Calculated properties

Σ51 (551)[1-10] symmetric tilt grain boundary in fcc Cu, loaded in tension along the interface normal at 0 K, lateral lattice parameters held fixed, 48-site bicrystal, 2.5 Å narrowest in-plane repeat, 12 Å between GBs | RPBE (remark: not checked against measurements; the boundary rearranged before its highest stress) | σ_ideal/σ_ideal,bulk − 1, bulk pulled the same way in its primitive cell -12.5 %